| crystal | system | method | remark | result |
|---|---|---|---|---|
| Si(100)-(2×1), with one H on each dimer atom | reaction Si-H* + SbCl3 → Si-SbCl2* + HCl (ligand exchange on a hydrogen-ended surface), 1.18 nm² cell | transition-state theory on ωB97M-V//r2SCAN+rVV10 with a CCSD(T) cluster correction | not checked against measurements; a lower path may exist | base-10 logarithm of the per-site rate (s⁻¹, per free site) of barrier crossing from the gas at 1 Torr and 100 °C -21.6; base-10 logarithm of the per-site rate (s⁻¹, per free site) of barrier crossing from the gas at 1 Torr and 200 °C -16.7; base-10 logarithm of the per-site rate (s⁻¹, per free site) of barrier crossing from the gas at 1 Torr and 300 °C -13.4; base-10 logarithm of the per-site rate (s⁻¹, per free site) of barrier crossing from the gas at 1 Torr and 400 °C -11.1; log₁₀ of the first-order rate constant for reaction from the adsorbed state, in s⁻¹, at 100 °C -15.9; log₁₀ of the first-order rate constant for reaction from the adsorbed state, in s⁻¹, at 200 °C -9.8 |
| α-quartz SiO2(0001) with a surface F density of 9.7 nm⁻² | etch step (*O)2SiF2 + H(g) → (*O)SiHF2 + *O• (H• breaking the Si-O back bond, from the Si side), 1.44 nm² surface cell | transition-state theory on HSE06-D3(BJ)//r2SCAN+rVV10 with a CCSD(T) cluster correction | this method missed its lab check on barriers; a lower path may exist; semilocal DFT tends to lower or remove radicals' barriers | log10 reaction rate (s⁻¹ per free site, from gas, 1 Torr, 25 °C) -43.4; log10 reaction rate (s⁻¹ per free site, from gas, 1 Torr, 250 °C) -22.4; log10 reaction rate (s⁻¹ per free site, from gas, 1 Torr, 600 °C) -11.3 |
| (0001) face of β-Si3N4 bearing 6.0 NH2 and 6.0 NH per 100 Å² | reaction N-SiH2(NEt2)* + N2H4 → N-SiH2(NHNH2)* + HNEt2 (co-reactant's ligand exchange; following N-H* + SiH2(NEt2)2 → N-SiH2(NEt2)* + HNEt2; the grafted Si is bonded to one NH of the surface), 1.50 nm² supercell | transition-state theory on HSE06-D3(BJ)//r2SCAN+rVV10 with a CCSD(T) cluster correction | r2SCAN+rVV10 missed its lab check on barriers | log10 reaction rate (s⁻¹ per free site, from the gas, 1 Torr, 100 °C) -13.7; log10 reaction rate (s⁻¹ per free site, from the gas, 1 Torr, 200 °C) -10.4; log10 reaction rate (s⁻¹ per free site, from the gas, 1 Torr, 300 °C) -8.3; log10 reaction rate (s⁻¹ per free site, from the gas, 1 Torr, 400 °C) -6.7; log10 of the first-order rate constant in s⁻¹ for barrier crossing from the adsorbed state at 100 °C -8.3; log10 of the first-order rate constant in s⁻¹ for barrier crossing from the adsorbed state at 200 °C -4.0 |
| iodine-passivated Ge(100)-2×1 surface with one iodine atom on each dimer atom | etch step (*Ge)2(*GeI)GeI + HCl(g) → (*Ge)2GeICl + *GeHI (HCl breaking the Ge-Ge dimer bond), 1.28 nm² surface cell | transition-state theory on r2SCAN+rVV10 | this method missed its lab check on barriers | log10 reaction rate (s⁻¹ per free site, from gas, 1 Torr, 25 °C) -31.0; log10 reaction rate (s⁻¹ per free site, from gas, 1 Torr, 250 °C) -16.5; log10 reaction rate (s⁻¹ per free site, from gas, 1 Torr, 600 °C) -8.7; base-10 logarithm of the first-order rate constant in s⁻¹ for reaction of the adsorbed reactant at 25 °C -25.7; base-10 logarithm of the first-order rate constant in s⁻¹ for reaction of the adsorbed reactant at 250 °C -10.1 |
| adsorbate-free hexagonal La2O3(0001) | etch step CH3F(g) → CH3 (on 1 O) + F (on 3 La), with the surface's La-O formed (CH3F breaking its C-F bond), 1.20 nm² surface cell | transition-state theory on rev-vdW-DF2//r2SCAN+rVV10 | not checked against measurements | log10 reaction rate (s⁻¹ per free site, from gas, 1 Torr, 25 °C) -23.0; log10 reaction rate (s⁻¹ per free site, from gas, 1 Torr, 250 °C) -12.1; log10 reaction rate (s⁻¹ per free site, from gas, 1 Torr, 600 °C) -6.0; base-10 logarithm of the first-order rate constant in s⁻¹ for reaction of the adsorbed reactant at 25 °C -18.6; base-10 logarithm of the first-order rate constant in s⁻¹ for reaction of the adsorbed reactant at 250 °C -5.6; base-10 logarithm of the first-order rate constant in s⁻¹ for reaction of the adsorbed reactant at 600 °C 1.4 |
| Cl-terminated Si0.5Ge0.5(100)-(2×1) with one Cl per dimer atom | etch step (*GeCl)(*Si)2SiCl + HCl(g) → (*GeCl)(*Si)SiCl2 + *SiH (HCl breaking the Si-Si back bond), Si site, nearest neighbors before the step: Cl 2.05 Å, Si 2.34 Å, Si 2.36 Å, Ge 2.47 Å, bond broken: 2.36 Å, cell area: 1.22 nm² | transition-state theory on HSE06-D3(BJ)//r2SCAN+rVV10 with a ωB97M-V cluster correction | r2SCAN+rVV10 missed its lab check on barriers; one random arrangement of the alloy | log10 reaction rate (s⁻¹ per free site, from gas, 1 Torr, 25 °C) -24.8; log10 reaction rate (s⁻¹ per free site, from gas, 1 Torr, 250 °C) -12.9; log10 reaction rate (s⁻¹ per free site, from gas, 1 Torr, 600 °C) -6.5; base-10 logarithm of the first-order rate constant in s⁻¹ for reaction of the adsorbed reactant at 25 °C -18.4 |
| fluorinated α-Al2O3(0001), with 10.2 F per nm² | ligand transfer F* + HCOOH → HCOO* + HF, which hands HCOO to a top Al atom (originally bonded to 2 O and 2 F), 1.37 nm² cell | transition-state theory on RPBE//r2SCAN+rVV10 | r2SCAN+rVV10 missed its lab check on barriers; a lower path may exist; the starting site has a lower form | log10 of the rate per empty site in s⁻¹ for gas-phase reactant at 1 Torr crossing the barrier at 350 °C -3.4; log10 of the first-order rate constant in s⁻¹ for reaction of the adsorbed reactant at 150 °C -2.3; log10 of the first-order rate constant in s⁻¹ for reaction of the adsorbed reactant at 250 °C 0.6; log10 of the first-order rate constant in s⁻¹ for reaction of the adsorbed reactant at 350 °C 2.6 |
| otherwise H-covered Ge(001)-2×1 | reaction SiHCl3(g) → SiHCl2* + Cl* (dissociative adsorption; SiHCl2 goes to the Ge atom and Cl to the Sn atom) at neighbouring atoms of two dimers in one row (bare Ge and bare Sn), 2.56 nm² cell | transition-state theory on r2SCAN+rVV10 | this method missed its lab check on barriers | base-10 logarithm of the per-site rate (s⁻¹, per free site) of barrier crossing from the gas at 1 Torr and 300 °C 0.8; base-10 logarithm of the per-site rate (s⁻¹, per free site) of barrier crossing from the gas at 1 Torr and 400 °C 0.9; base-10 logarithm of the per-site rate (s⁻¹, per free site) of barrier crossing from the gas at 1 Torr and 500 °C 0.9; log₁₀ of the first-order rate constant for reaction from the adsorbed state, in s⁻¹, at 300 °C 8.2; log₁₀ of the first-order rate constant for reaction from the adsorbed state, in s⁻¹, at 400 °C 8.7; log₁₀ of the first-order rate constant for reaction from the adsorbed state, in s⁻¹, at 500 °C 9.1 |
| diamond(001)-2x1, H-covered except at the site | reaction B(CH3)3(g) → B(CH3)2* + CH3* (dissociative adsorption) at the two atoms of one dimer (bare C and bare C), 1.01 nm² surface cell | transition-state theory on HSE06-D3(BJ)//r2SCAN+rVV10 | r2SCAN+rVV10 missed its lab check on barriers | base-10 logarithm of the per-site rate (s⁻¹, per free site) of barrier crossing from the gas at 1 Torr and 700 °C -2.7; base-10 logarithm of the per-site rate (s⁻¹, per free site) of barrier crossing from the gas at 1 Torr and 900 °C -2.3; base-10 logarithm of the per-site rate (s⁻¹, per free site) of barrier crossing from the gas at 1 Torr and 1100 °C -2.0; log₁₀ of the first-order rate constant for reaction from the adsorbed state, in s⁻¹, at 700 °C 6.8; log₁₀ of the first-order rate constant for reaction from the adsorbed state, in s⁻¹, at 900 °C 7.3 |
| clean GaAs(111)B(2×2) slab | reaction Si2H6(g) → SiH3* + SiH3* (dissociative adsorption) at two atoms of one trimer (bare As and bare As), 1.66 nm² surface cell | transition-state theory on HSE06-D3(BJ)//r2SCAN+rVV10 | r2SCAN+rVV10 missed its lab check on barriers | base-10 logarithm of the per-site rate (s⁻¹, per free site) of barrier crossing from the gas at 1 Torr and 400 °C -8.3; base-10 logarithm of the per-site rate (s⁻¹, per free site) of barrier crossing from the gas at 1 Torr and 550 °C -6.3; base-10 logarithm of the per-site rate (s⁻¹, per free site) of barrier crossing from the gas at 1 Torr and 700 °C -4.9; log₁₀ of the first-order rate constant for reaction from the adsorbed state, in s⁻¹, at 400 °C -2.2; log₁₀ of the first-order rate constant for reaction from the adsorbed state, in s⁻¹, at 550 °C 0.5; log₁₀ of the first-order rate constant for reaction from the adsorbed state, in s⁻¹, at 700 °C 2.4 |
| fluorinated m-HfO2(-111) with 18.3 F/nm² | ligand transfer F* + SiBr4 → Br* + SiFBr3, which hands Br to a top Hf atom (originally bonded to 5 F and 3 O), 1.31 nm² surface cell | transition-state theory on RPBE//r2SCAN+rVV10 | r2SCAN+rVV10 missed its lab check on barriers; a higher saddle may lie on the way; a lower path may exist; the starting site has a lower form; the surface is metastable, as it has a lower form | log10 of the rate per empty site in s⁻¹ for gas-phase reactant at 1 Torr crossing the barrier at 150 °C -28.7; log10 of the rate per empty site in s⁻¹ for gas-phase reactant at 1 Torr crossing the barrier at 250 °C -23.1; log10 of the rate per empty site in s⁻¹ for gas-phase reactant at 1 Torr crossing the barrier at 350 °C -19.3 |
| beta-ZrF4 (100) | ligand transfer F* + Ga(CH3)3 → CH3* + GaF(CH3)2, which hands CH3 to a top Zr atom (originally bonded to 6 F), 1.54 nm² surface cell | transition-state theory on r2SCAN+rVV10 | this method missed its lab check on barriers; a higher saddle may lie on the way; a lower path may exist; the products lie above the transition state | log10 of the rate per empty site in s⁻¹ for gas-phase reactant at 1 Torr crossing the barrier at 350 °C 4.2; log10 of the first-order rate constant in s⁻¹ for reaction of the adsorbed reactant at 150 °C 10.2; log10 of the first-order rate constant in s⁻¹ for reaction of the adsorbed reactant at 250 °C 10.6; log10 of the first-order rate constant in s⁻¹ for reaction of the adsorbed reactant at 350 °C 10.8 |
| unpassivated GaSb(110) surface | etch step CH2F2(g) → CH2F (on 1 Sb) + F (on 1 Ga) (CH2F2 breaking its C-F bond), 1.58 nm² surface cell | transition-state theory on r2SCAN+rVV10 | not checked against measurements | log10 reaction rate (s⁻¹ per free site, from gas, 1 Torr, 25 °C) -6.5; log10 reaction rate (s⁻¹ per free site, from gas, 1 Torr, 250 °C) -2.9; log10 reaction rate (s⁻¹ per free site, from gas, 1 Torr, 600 °C) -0.7; base-10 logarithm of the first-order rate constant in s⁻¹ for reaction of the adsorbed reactant at 25 °C -0.9; base-10 logarithm of the first-order rate constant in s⁻¹ for reaction of the adsorbed reactant at 250 °C 4.7; base-10 logarithm of the first-order rate constant in s⁻¹ for reaction of the adsorbed reactant at 600 °C 7.7 |
| unmodified anatase TiO2(001) | etch step CH3Cl(g) → CH3 (on 1 O) + Cl (on 1 Ti), with the surface's Ti-O parted (CH3Cl breaking its C-Cl bond), 1.28 nm² surface cell | transition-state theory on RPBE//r2SCAN+rVV10 | not checked against measurements; the surface is metastable, as it has a lower form | log10 of the rate per empty site in s⁻¹ for gas-phase reactant at 1 Torr crossing the barrier at 25 °C -15.4; log10 of the rate per empty site in s⁻¹ for gas-phase reactant at 1 Torr crossing the barrier at 250 °C -8.1; log10 of the rate per empty site in s⁻¹ for gas-phase reactant at 1 Torr crossing the barrier at 600 °C -4.0 |
| β-phase Ga2O3(010) surface after hydroxylation, with areal densities of 5.8 nm⁻² for terminal OH and 5.8 nm⁻² for bridging OH | reaction O-Sn(tBu)(NMe2)2* + H2O → O-Sn(tBu)(NMe2)(OH)* + HNMe2 (co-reactant's ligand exchange; following O-H* + Sn(tBu)(NMe2)3 → O-Sn(tBu)(NMe2)2* + HNMe2; the grafted Sn is bonded to one O and one OH of the surface), 1.37 nm² surface cell | transition-state theory on ωB97M-V//r2SCAN+rVV10 | r2SCAN+rVV10 missed its lab check on barriers; a higher saddle may lie on the way; a lower path may exist; the barrier may be largely the molecule's release from another site | base-10 logarithm of the per-site rate (s⁻¹, per free site) of barrier crossing from the gas at 1 Torr and 100 °C -2.5; base-10 logarithm of the per-site rate (s⁻¹, per free site) of barrier crossing from the gas at 1 Torr and 200 °C -1.5; base-10 logarithm of the per-site rate (s⁻¹, per free site) of barrier crossing from the gas at 1 Torr and 300 °C -0.8; base-10 logarithm of the per-site rate (s⁻¹, per free site) of barrier crossing from the gas at 1 Torr and 400 °C -0.3; log₁₀ of the first-order rate constant for reaction from the adsorbed state, in s⁻¹, at 100 °C -0.8; log₁₀ of the first-order rate constant for reaction from the adsorbed state, in s⁻¹, at 200 °C 2.2 |
| (01-12) face of α-AlF3 after addition of one AlF3 formula unit | ligand transfer F* + GeCl4 → Cl* + GeFCl3, which hands Cl to the added Al atom (originally bonded to 5 F), 1.92 nm² surface cell | transition-state theory on r2SCAN+rVV10 | this method missed its lab check on barriers; a higher saddle may lie on the way; a lower path may exist; the barrier may be largely the molecule's release from another site; the products lie above the transition state | log10 of the rate per empty site in s⁻¹ for gas-phase reactant at 1 Torr crossing the barrier at 150 °C -6.9; log10 of the rate per empty site in s⁻¹ for gas-phase reactant at 1 Torr crossing the barrier at 250 °C -5.2; log10 of the rate per empty site in s⁻¹ for gas-phase reactant at 1 Torr crossing the barrier at 350 °C -4.0; log10 of the first-order rate constant in s⁻¹ for reaction of the adsorbed reactant at 150 °C -3.1; log10 of the first-order rate constant in s⁻¹ for reaction of the adsorbed reactant at 250 °C 0.1; log10 of the first-order rate constant in s⁻¹ for reaction of the adsorbed reactant at 350 °C 2.2 |